Simulation summary

| Crystal | Symmetry | System | Theory | Remark | Result |
|---|---|---|---|---|---|
| alpha-quartz SiO₂ | No. 154 | Zr–Hf defect pair (ZrSi–HfSi), charge +1, spin 1/2, about C1 symmetry, nucleus: O with 1 Si at 1.62 Å and 1 Zr at 1.90 Å, 2.52 Å from the atom with the most spin | HSE06 | - | isotropic ¹⁷O hyperfine coupling a -6.37 MHz; axial ¹⁷O hyperfine coupling b (A∥ = a + 2b) -7.56 MHz; quadrupole coupling eQVzz/h of ¹⁷O -2.69 MHz; field-gradient asymmetry η 0.35; net spin on the atom (in its Voronoi cell) 0.040 electrons; net s spin on the atom (in its PAW sphere) 0.001 electrons |
| the reaction C2H5* → CH3* + CH2* on Al/Ru-terminated RuAl(110) | - | - | r²SCAN+rVV10//rev-vdW-DF2 | not checked against measurements; the slab's lower magnetic state isn't used | reaction energy (each species adsorbed separately) 0.05 eV |
| Pca2_1 ZrO₂ (011) slab in vacuum (8 cation layers) | - | polar axis along c, under -3% biaxial strain, clean surfaces | r²SCAN+rVV10 | not checked against measurements; it may have no barrier to the lower form; only metastable | mean cation Bader charge in cation layer 1 (counted from the polarization's positive face) 2.58 e; mean cation Bader charge in cation layer 2 (counted from the polarization's positive face) 2.64 e; mean cation Bader charge in cation layer 3 (counted from the polarization's positive face) 2.67 e; mean cation Bader charge in cation layer 4 (counted from the polarization's positive face) 2.68 e; mean cation Bader charge in cation layer 5 (counted from the polarization's positive face) 2.68 e; mean cation Bader charge in cation layer 6 (counted from the polarization's positive face) 2.68 e |
| GaN (10-10) surface, otherwise clean | - | reaction CH3* + H* → CH4(g) (recombinative desorption) at two bonded surface atoms (In-CH3 and N-H), surface supercell of 1.32 nm² | transition-state theory on ωB97M-V//r²SCAN+rVV10 | r2SCAN+rVV10 missed its lab check on barriers | log10 of the rate constant of crossing the barrier in s⁻¹ (700 °C) -1.4; log10 of the rate constant of crossing the barrier in s⁻¹ (900 °C) 1.0; log10 of the rate constant of crossing the barrier in s⁻¹ (1100 °C) 2.8 |
| polar orthorhombic (Pca21) Hf0.5Zr0.5O2 with Sc on 3.12% of the cation sites and P on 3.12% of the cation sites | - | stress-free, one quasi-random Hf15Zr15ScPO64 cell, uniform polarization reversal with the polar and spacer layers swapping roles | r²SCAN+rVV10 | - | volume per cation site (at the transition state) 35.71 Å³; calculated band gap (at the transition state) 4.73 eV |
| amorphous In-Ga-O with In:Ga = 2:1 | - | O atom (neighbours Ga at 1.91 Å (which has 4 O), In at 2.11 Å (5 O), In at 2.17 Å (6 O), Ga at 2.19 Å (5 O)), pristine, quenched model 1, 1 eV broadening, energies calibrated against the measured ZnO peak | LAK with a full core hole on r²SCAN geometries | not checked against measurements; a learned potential made the glass | peak cross-section of the O K-edge absorption (1st of 3 peaks) 0.89 Mb; peak cross-section of the O K-edge absorption (2nd of 3 peaks) 0.77 Mb; peak cross-section of the O K-edge absorption (3rd of 3 peaks) 0.41 Mb |
| sublimation Ti2(C5Me5)2F6(s) → Ti2(C5Me5)2F6(g) | - | molecular crystal, sp. gr. P21/c, Z(primitive) = 6 | PBE0-D4//rev-vdW-DF2 | the same calculation in rev-vdW-DF2 missed its lab check on differences between like compounds | static sublimation energy (no vibrations) 123.7 kJ/mol; sublimation enthalpy at 298 K (estimated as the static energy minus 2RT) 118.7 kJ/mol; D4 dispersion part of the static sublimation energy 121.8 kJ/mol |
| AlN(10-10) with each topmost Al capped by one NH₂ and each topmost N by one H | - | etch step *NH + HF(g) → F (held as an anion, near the surface but with no covalent bond to it) + *NH-H (HF splitting its H-F bond), in-plane cell area of 0.93 nm² | RPBE//r²SCAN+rVV10 | not checked against measurements; other bonds change too | reaction energy (from the separated reactants to the product) -0.68 eV |
| MgZnO₂ (space group 26, Pmc2₁) with an Sn concentration of 6.6×10²⁰ cm⁻³ on Mg sites (3.12% of them) | - | ordered alloy, periodically repeated neutral dopants, lattice constants fixed at the undoped r2SCAN values | r²SCAN | not checked against measurements | mean linear lattice strain if the cell were freed 0.236 %; lattice strain along a if the cell were freed 0.117 %; lattice strain along b if the cell were freed 0.124 %; lattice strain along c if the cell were freed 0.467 %; linear lattice strain per dopant density 3.57 Å³; calculated change in the band gap from the dopants' lattice strain alone -0.027 eV |
| 6-atom cobalt nucleus on the surface of monolayer MoTe₂ | - | adsorption only, no surface reaction | rev-vdW-DF2 | the same calculation in r2SCAN+rVV10 missed its lab check; an atom lies within the surface; a larger cell may hold a lower, longer shape; rests on an intact structure that is metastable against reacting with the surface; the flat form isn't level | energy of the heaped or upright form less the flat-lying form -1.03 eV |
| bare tetragonal SrTiO3(001), TiO2-ended | - | etch step *Ti + *OH + HBr(g) → *Ti-Br + H2O(g) (HBr turning OH into H2O, with its Br going to Ti; once the site has reacted with 1 HBr), 1.21 nm² cell | HSE06-D3(BJ)//r²SCAN+rVV10 | not checked against measurements; a barrierless path may exist; a higher saddle may lie on the way; the reference surface relaxed to a lower form | overall barrier (largest rise from any state to a later one, desorption included) 0.78 eV |
| monoclinic HfO₂ | No. 14 | Cu–Al defect pair (Cuᵢ–Al_{Hf}), charge +1, spin 1/2, about C1 symmetry, nucleus: Cu with 5 O at 1.90 to 2.30 Å, 1 Al at 2.49 Å and 1 Hf at 2.69 Å, part of the defect and with the most spin | r²SCAN on HSE06 geometries | transition-metal guests' couplings missed their lab check; much of the isotropic part may be the PAW potential's error; the orbital term is left out, and may be large | isotropic ⁶³Cu hyperfine coupling a -310 MHz |
| Pt(111)/w-AlN(0001)/Pt(111) capacitor in short circuit | - | 8 cation planes thick, fcc Pt strained to fit the film, abrupt single-domain model, with 2/3 N added for each outermost cation at its top interface, polarized away from the top interface | LDA on r²SCAN+rVV10 geometries | not checked against measurements; an electrode reconstructed; an electrode reconstructed in the reference capacitor | shift of the top interface's electron barrier from the stoichiometric interface's 0.29 eV |
| BN | F-43m | interstitial B, charge +3, Td symmetry | PBEsol at r²SCAN's lattice | - | mean distance from B to 4 N neighbours (for the defect's B) 1.524 Å |
| decomposition of SiI₃N(CH₃)₂* into SiI₂N(CH₃)₂* and I* over the Mo/Si-terminated (110) facet of MoSi₂ in its tetragonal phase | - | - | harmonic transition-state theory on RPBE//rev-vdW-DF2 | an adsorbate has partly split; only an estimate, as no saddle converged; further bonds break past the saddle | log10 of the backward rate constant in s⁻¹ (300 °C, per site at unit coverages) 0.5 |
| β-Si₃N₄(0001) surface terminated with 6.0 NH₂ and 6.0 NH per nm² | - | band of the rock of NH2 bonded to Si (mixed with the wag of NH2 bonded to Hf and Si; the highest in wavenumber of 3 such; one mode per cell) at the reacting site after the step N-HfCl(NH2)2* + NH3 → N-Hf(NH2)3* + HCl (earlier: HfCl4 binds at N-H and loses Cl as HCl, then NH3 replaces the grafted group's Cl with NH2, releasing HCl (twice)), simulation cell of 1.5 nm² | GGA-PBEsol | such values missed their lab check in r2SCAN+rVV10; the product may have lower forms | harmonic wavenumber 966 cm-1 |
| amorphous Ga-Zn-O with Ga:Zn = 1:2 | - | O atom (of a hydroxyl; neighbours Ga at 1.83 Å (which has 4 O), Zn at 1.98 Å (4 O); H at 1.002 Å; 1.0 Å from the defect) at an O vacancy holding two H (charge +2; as one H on metal and a hydroxyl; the missing O was bonded to 2 Ga and 1 Zn; nearest metals Ga at 1.9 Å, Ga at 1.9 Å, Ga at 2.9 Å, Zn at 3.0 Å and Zn at 3.3 Å) | LAK on r²SCAN geometries | such values missed their lab check; a learned potential made the glass | quadrupole coupling C_Q of ¹⁷O 5.38 MHz; field-gradient asymmetry η 0.65 |
| anatase TiO2 | I41/amd | N on O's site next to Y on Ti's site, charge -1, spin 1/2, about C2v symmetry, nucleus: O with 3 Ti at 1.84 to 2.01 Å, 3.91 Å from the atom with the most spin, mean of 2 alike | r²SCAN on HSE06 geometries | this charge is never the stable one | quadrupole coupling eQVzz/h of ¹⁷O -0.50 MHz; net spin on the atom (in its Voronoi cell) -0.001 electrons |
| 8-formula-unit perovskite BaTiO₃ cell containing 1 In and 1 Nb in place of Ti atoms | - | lowest-energy configuration found, zero stress, space group Cm, pseudocubic axes with a ≤ b ≤ c | PBEsol on r²SCAN+rVV10 geometries | this method missed its lab check | optical permittivity along a 5.64; optical permittivity along b 5.64; optical permittivity along c 5.42 |
| rhombohedral LaAlO₃ | No. 167 | Cu replacing Al (CuAl) | HSE06 | this charge state isn't settled | distance from the Cu atom to its nearest neighbour, O (charge +2) 1.86 Å; displacement of the Cu atom from the lattice site (charge +2) 0.00 Å; distance from the Cu atom to its nearest neighbour, O (charge +1) 1.85 Å; displacement of the Cu atom from the lattice site (charge +1) 0.00 Å; distance from the Cu atom to its nearest neighbour, O (charge 0) 1.95 Å; displacement of the Cu atom from the lattice site (charge 0) 0.00 Å |
| bixbyite Y₂O₃ | - | Zn replacing Y (ZnY), charge +1, spin 1, on the Y site with 6 O at a mean 2.28 Å, about C2 symmetry, nucleus: Y with 6 O at 2.23 to 2.36 Å, 2.36 Å from the atom with the most spin, mean of 2 alike | HSE06 | a lower, rearranged state exists | net spin on the atom (in its Voronoi cell) -0.006 electrons; net s spin on the atom (in its PAW sphere) -0.001 electrons; net p spin on the atom (in its PAW sphere) -0.004 electrons; net d spin on the atom (in its PAW sphere) -0.007 electrons |
| zincite (ZnO) | - | Ir replacing Zn (IrZn), charge 0, spin 3/2, about C3v symmetry, nucleus: O with 4 Zn at 1.96 to 1.98 Å, 4.94 Å from the atom with the most spin, mean of 3 alike | r²SCAN on HSE06 geometries | - | quadrupole coupling eQVzz/h of ¹⁷O 0.32 MHz; net spin on the atom (in its Voronoi cell) 0.003 electrons |
| a shorted capacitor of wurtzite Al0.86B0.14N (0001) between W-ended WN(0001) electrodes | - | 8 cation planes thick, ordered alloy with zigzag chains of the rarer cation, NiAs-type WN strained to fit the film, single domain | r²SCAN+rVV10 | this method missed its lab check; the electrode is strained by up to 5.5%; an interface reacted; includes any change in the interface's bonding | change in the electron barrier on polarization switching (pointing away from the electrode minus toward it) -0.28 eV; effective screening length -0.009 Å |
| 4H-SiC | - | complex formed by a missing C atom and vanadium replacing Si, 4H polytype, charge +1, spin 1, on the hexagonal site of C and the hexagonal site of Si, about C3v symmetry, nucleus: V with 3 C at 2.01 to 2.02 Å, part of the defect and with the most spin | r²SCAN on HSE06 geometries | - | net spin on the atom (in its Voronoi cell) 1.621 electrons |